{"compound": "transformation of surface-bound Ti(NH2)I into surface-bound Ti(HI)(NH) on the nitrogen/titanium-terminated (100) face of TiN", "method": "rev-vdW-DF2", "remark": "this method puts whole depositions too far uphill", "reaction energy with each species adsorbed separately [eV]": 2.66}
{"compound": "α-cristobalite SiO2(101) with 4.9 single silanols per nm²", "system": "etch step (*O)3Si(NH2) + HF(g) + H2O(g) → (*O)2SiF(NH2) + *OH + H2O(g) (HF breaking the Si-O back bond, with H2O as the proton's relay), 1.63 nm² cell", "method": "HSE06-D3(BJ)//r2SCAN+rVV10 with a ωB97M-V cluster correction", "remark": "r2SCAN+rVV10 missed its lab check on barriers", "E_a (from the adsorbed state) [eV]": 1.08, "transition-state energy relative to the separated reactants [eV]": -0.15, "reverse barrier from the adsorbed products [eV]": 0.06}
{"compound": "PtAl", "space_group": "P213", "system": "freestanding 1.22-nm-thick (100)-oriented thin film, 10 atomic layers, both faces Al/Pt-terminated and cut 0.92 Å above the next Al/Pt layer, 300 K, current along the less conductive in-plane <100> axis", "method": "PBEsol + non-self-consistent spin-orbit coupling on rescaled r2SCAN geometries", "remark": "not checked against measurements", "ballistic conductance per unit width G/W [G₀/nm]": 4.49, "ballistic conductance per unit cross-sectional area [×10¹⁵ S/m²]": 0.286, "bulk-normalized ballistic conductance per area": 1.45, "σ/σ_bulk in the constant relaxation time approximation with τ = τ_bulk": 1.40}
{"compound": "amorphous In-Ga-Zn oxide (In:Ga:Zn = 2:1:1)", "system": "In atom (bonded to 6 O at 2.10 to 2.47 Å), defect-free, quenched sample 7", "method": "LAK on r2SCAN geometries", "remark": "such values missed their lab check, which had only other elements; a learned potential made the glass", "C_Q (e²qQ/h) of ¹¹⁵In [MHz]": 265}
{"compound": "(10-10) slab in vacuum with 5 cation layers cleaved from bulk wurtzite ZnO (space group P6_3mc)", "system": "bare", "method": "LDA on r2SCAN+rVV10 geometries", "remark": "not checked against measurements", "surface energy σ (mean of both faces) [J m⁻²]": 1.13, "total energy with respect to the bulk wurtzite structure (space group P63mc) [meV per cation]": 237.5, "magnitude of the vacuum potential step across the slab [eV]": 0.01}
{"compound": "wurtzite AlN", "space_group": "P63mc", "system": "interstitial Cl, with the pure elements as reservoirs", "method": "rev-vdW-DF2 with HSE06 band edges", "remark": "a lower state may be missing; not converged with the cell's size; not checked against measurements", "defect formation energy with E_F halfway between the VBM and CBM [eV]": 6.81, "ground-state defect charge for E_F − E_V = E_g/2 [e]": 1}
{"compound": "C7H6NO4⁺ dissolved in water", "system": "singlet, protonated at carboxyl O ×2 and ring N; ligand, in any protonation state: dipicolinate", "method": "B3LYP-D4/C-PCM with no outer waters", "highest harmonic frequency [cm⁻¹]": 3685}
{"compound": "near-interfacial V_O defect with one N atom added, a-Al2O3 on a-InGa3Zn2O8", "system": "4.9 Å into the amorphous InGa3Zn2O8 from interface 1", "method": "r2SCAN meta-GGA", "remark": "one site in one model; a lower structure may be missing; a lower electronic state wasn't relaxed; includes a wider rearrangement of the stack; not checked against measurements", "energy released on binding a free N atom, with the Fermi level at the valence-band maximum of amorphous InGa3Zn2O8 [eV]": 3.03}
{"compound": "polar Pca2₁ Hf0.5Zr0.5O2 containing Ca on 3.12% of cation sites together with compensating O-site vacancies on 1.56% of O sites", "system": "(001) film at +1% biaxial strain, one quasi-random Zr16Hf15CaO63 cell, lowest unconstrained path found for polarization reversal in 32 formula units", "method": "HSE06 on r2SCAN+rVV10 geometries", "theoretical electronic band gap (at the transition state) [eV]": 5.20}
{"compound": "bixbyite indium(III) oxide", "system": "zinc hopping between interstitial positions, path: the lowest for long-range travel, charge +2", "method": "r2SCAN meta-GGA", "remark": "not checked against measurements", "migration barrier at a hydrostatic volumetric strain of -1.5% [eV]": 0.527, "migration barrier at a hydrostatic volumetric strain of +1.5% [eV]": 0.348, "E_m at -2% biaxial (001) in-plane strain, most favourable orientation [eV]": 0.525, "E_m at +2% biaxial (001) in-plane strain, most favourable orientation [eV]": 0.287, "diffusion barrier for the most favourable orientation under uniaxial [110] loading, strain -1% [eV]": 0.413, "diffusion barrier for the most favourable orientation under uniaxial [110] loading, strain +1% [eV]": 0.375}
{"compound": "elementary step SiHOC(CH3)(CHC(CH3)(O))* → SiOC(CH3)(CHC(CH3)(O))* + H* over the Ir(111) slab", "method": "optB88-vdW//rev-vdW-DF2", "remark": "the same calculation in rev-vdW-DF2 missed its lab check", "E_TS − E_IS, with the adsorbed reactant as initial state [eV]": 0.42}
{"compound": "o-hafnia", "space_group": "Pca21", "system": "titanium replacing hafnium (TiHf), net spin 1 μB at charge +1 and 0 μB at charge 0", "method": "HISS", "remark": "the same atoms are lower as another defect; such values missed their lab check", "relaxation energy in charge state +1, from the equilibrium geometry of charge state 0 [eV]": 1.37, "Huang–Rhys factor S for relaxation in charge state +1 from the geometry of charge state 0": 41, "energy of the effective phonon mode at charge +1, 1D configuration coordinate for the +1/0 transition [meV]": 28, "relaxation energy in charge state 0, from the equilibrium geometry of charge state +1 [eV]": 1.47, "Huang–Rhys factor S for relaxation in charge state 0 from the geometry of charge state +1": 43, "energy of the effective phonon mode at charge 0, 1D configuration coordinate for the +1/0 transition [meV]": 30}
{"compound": "N_O in low-density a-InGaZnO4 (5.53 g/cm³)", "system": "at an O site originally bonded to Ga at 1.90 Å, Zn at 2.02 Å, In at 2.11 Å, Zn at 2.12 Å", "method": "DD-PBE0", "remark": "a learned potential made the glass; not checked against measurements, and a related check on crystals missed; one site in one model", "(+1/-1) thermodynamic transition level below the conduction band edge [eV]": 1.37, "(+1/-1) thermodynamic transition level above the valence band edge [eV]": 2.41}
{"compound": "reaction Ru(dmpd)2* → Ru(CH3C(CH)CHC(CH2)CH3)(dmpd)* + H* on Ru(0001) precovered with 3.8 NH per nm²", "system": "1.59 nm² cell, dmpd: 2,4-dimethylpentadienyl", "method": "harmonic transition-state theory on RPBE//rev-vdW-DF2", "remark": "the barrier may be too low, as DFT didn't follow the whole path; any barrier to entering the layer is left out; may be too fast, as any rise to the separated fragments isn't counted", "log10 of the reactive sticking coefficient at 300 °C, neglecting site blocking by the layer": -26.7}
{"compound": "the gas-phase dissociation WCl2(OH) → WCl(OH) + Cl", "method": "PBE0-D3(BJ)//ωB97X-D3(BJ)", "remark": "not checked against measurements; a ground state's spin is unsure", "bond dissociation energy at 0 K [eV]": 4.52}
{"compound": "zincblende boron nitride", "system": "lithium interstitial (Li_i)", "method": "DD-RSH-CAM", "remark": "a lower state may be missing; this method missed its lab check", "highest stable charge state [e]": 1, "lowest stable net charge [e]": 0.00}
{"compound": "Co(tmeda)(C2H4)Cl adsorbed on Al/Co-terminated CoAl(110)", "system": "tmeda: tetramethylethylenediamine", "method": "RPBE//rev-vdW-DF2", "remark": "the same calculation in rev-vdW-DF2 missed its lab check; a pose with a barely broken bond is lower; some starts fell apart, so it may be short-lived", "E_form (ref. Co(s), CH4(g), NH3(g), HCl(g), H2(g)) [eV]": 9.33}
{"compound": "Al2Ti", "space_group": "Cmmm", "system": "Ti vacancy, with the a axis shorter than b", "method": "RPBE + transition-state theory with r2SCAN vibrations", "remark": "the same calculation in r2SCAN missed its lab check on diffusion in compounds; uses lower magnetic states in which it wasn't relaxed", "lg D of the migrating defect in the [100] direction (a axis), D in cm² s⁻¹, 300 °C": -20.5}
{"compound": "P_Al at the Al3Sc(111)/α-quartz SiO2(0001) coincidence interface with O-terminated SiO2", "system": "one solute atom per 0.87 nm², matched at 3:4 surface cells, rotated by 30°, SiO2 strained by 1.7% and 1.7%", "method": "DFT (PBEsol)", "remark": "not checked against measurements; an idealized interface, with no sites tried inside the SiO2; the partner has distorted; a lower structure may exist", "segregation energy at the most stable site, relative to a substitutional site in bulk Al3Sc (negative = favorable segregation) [eV]": -1.52}
{"compound": "otherwise clean Si0.25Ge0.75(001)-2x1", "system": "reaction H* + H* → H2(g) (recombinative desorption) at the two atoms of one dimer (Si-H and Si-H), 2.51 nm² cell", "method": "transition-state theory on rev-vdW-DF2//r2SCAN+rVV10", "remark": "r2SCAN+rVV10 missed its lab check on barriers; one random arrangement of the alloy", "common logarithm of the reaction rate constant over the barrier (s⁻¹) at T = 300 °C": -5.7, "common logarithm of the reaction rate constant over the barrier (s⁻¹) at T = 400 °C": -2.8, "common logarithm of the reaction rate constant over the barrier (s⁻¹) at T = 500 °C": -0.7}
{"compound": "SiHFCl + Cl channel of gas-phase SiHFCl2 dissociation", "method": "CCSD(T)//ωB97X-D3(BJ)", "remark": "not checked against measurements", "bond dissociation energy at 0 K [eV]": 4.88}
{"compound": "clean (100)-oriented tungsten surface", "system": "one impact of a neutral 8 eV He atom, incident along the normal, on a line that passes 0.35 Å from W 1.5 Å below the top and 1.87 Å from W 3.1 Å below the top, slab at 0 K, depths below the host's highest atom, negative above it", "method": "r2SCAN molecular dynamics", "remark": "one trajectory, not a mean", "ΔPE at 88.5 fs [eV]": 0.62}
{"compound": "zinc sulphide", "space_group": "F-43m", "system": "Shockley partial with its Burgers vector at 90° to the dislocation line, Burgers vector 1/6⟨112⟩, line along ⟨110⟩, glide plane (111), lowest core structure found, dipole array with cores 18 Å apart", "method": "HSE06 on r2SCAN geometries", "remark": "not checked against measurements; a split core, whose energy depends on the cell", "total energy per unit length of dislocation line, E_core + E_el + E_SF, S/Zn core average [eV/Å]": 0.587}
{"compound": "4H-silicon carbide", "system": "rhodium interstitial (Rh_i), net spin 2 μB at charge +1 and 1 μB at charge 0, in a metastable form at charge 0", "method": "HISS", "remark": "the spin is unsure; one vibration describes it poorly; such values missed their lab check", "Huang–Rhys factor S for relaxation in charge state +1 from the geometry of charge state 0": 37, "energy of the effective phonon mode at charge +1, 1D configuration coordinate for the +1/0 transition [meV]": 27, "Huang–Rhys factor S for relaxation in charge state 0 from the geometry of charge state +1": 54, "energy of the effective phonon mode at charge 0, 1D configuration coordinate for the +1/0 transition [meV]": 22, "PL FWHM (0 K, hole capture, initial charge 0) [eV]": 0.26}